{"compound": "gaseous NbCl4(OtBu)⁺", "system": "doublet, cation of: (tert-butoxo)tetrachloroniobium", "method": "ωB97X-D3(BJ)", "remark": "the ion is at best metastable", "shortest Nb–Cl bond length (central atom to ligand) [Å]": 2.232, "max. central atom-ligand distance d(Nb-Cl) [Å]": 2.425, "niobium–oxygen distance [Å]": 1.741, "min ∠Cl-Nb-Cl [°]": 63, "max. bond angle Cl-Nb-Cl [°]": 143, "min ∠Cl-Nb-O [°]": 105}